Computed values

amorphous In-Ga-Zn-O (In:Ga:Zn = 10:1:1), In atom (bonded to 5 O; 3.22 Å from the defect) at an O vacancy (charge 0; the missing O was bonded to 2 In and 1 Ga; nearest metals Ga at 1.5 Å, In at 1.6 Å, In at 2.3 Å, In at 3.2 Å and In at 3.5 Å) by LAK on r2SCAN geometries (remark: such values missed their lab check, which had only other elements; a learned potential made the glass) → ¹¹⁵In C_Q -280 MHz
O3≡Si• dangling bond near the SiO2/Si(001) interface, 3.1 Å into the amorphous SiO2 from interface 1, total charge 0, reaction: Si• + HF → Si-F + H by HISS (remark: one path at one site in one model; not checked against measurements) → EIS relative to neutral DB + HF(g) -0.32 eV, TS energy referenced to the separated reactants, neutral dangling bond and gas-phase HF 0.71 eV, ΔE(∞), reactants and products each at infinite separation -1.22 eV
dangling-bond center P2O≡In• near the interface between Al2O3 and an In-terminated InP(001) substrate, 0.5 Å into the InP from interface 1, the upper cation-terminated (001) face of InP against Al2O3, total charge 0, reaction: In• + HCl → In-Cl + H by r2SCAN+rVV10 (remark: one path at one site in one model; the released atom ends up bonded, not free; not checked against measurements) → EIS relative to neutral DB + HCl(g) -0.50 eV
hydroxylated monoclinic HfO2(001) with 7.6×10¹⁴ cm⁻² bridging OH groups, reaction O-H* + MgCp2 → O-Mg(C5H5)* + CpH (first ligand exchange), lateral cell area of 1.06 nm² by r2SCAN+rVV10 (remark: not checked against measurements) → E_ads of the unreacted molecule (negative = bound) -1.19 eV, reaction energy from separated reactants to separated products -1.04 eV, reaction energy at the most stable site found, from separated reactants to separated products -1.85 eV, reaction energy excluding product desorption (separated reactants to adsorbed products) -1.57 eV, energy cost of desorbing the gaseous product from the surface 0.53 eV